The (Oᵢ + Al_La) complex in A-type lanthanum oxide (charge +1, spin 1/2, about C1 symmetry, nucleus: La with 7 O at 2.34 to 2.82 Å, 5.02 Å from the atom with the most spin) was studied in r2SCAN on HSE06 geometries (remark: the isotropic part lacks core polarization), where its A_iso(¹³⁹La) equals 14.1 MHz and its anisotropic ¹³⁹La hyperfine coupling constant b (A∥ = a + 2b) equals 2.37 MHz.